Calculated properties

Within our DFT code (PBE), Al Σ5(210) with two Cu is found to have a grain boundary energy per unit area of 0.033 J/m², a segregation energy E<sub>seg</sub> of -0.553 eV per solute and a grain boundary expansion of 0.745 Å.
Within VASP (PBEsol), the Ni Σ5(310) STGB with B–Hf co-segregation is found to have a grain boundary energy per unit area of -1.15 J/m², a segregation energy E<sub>seg</sub> of -1.53 eV per solute and an embrittling potency of -0.679 eV per solute.
Within our DFT code (PBE), the W Σ5(210) STGB with Be–C co-segregation is found to have a grain boundary energy per unit area of -1.20 J/m², an embrittling potency of -0.397 eV per solute and a grain boundary expansion of 0.801 Å.
the Ni (100) twist boundary (Σ = 5) containing Ta solute was studied in PBE, where its grain boundary energy per unit area equals 0.776 J/m², its segregation energy E<sub>seg</sub> equals -0.588 eV per solute, its embrittling potency equals -0.304 eV per solute and its segregation energy of the least strongly bound solute atom equals -0.588 eV.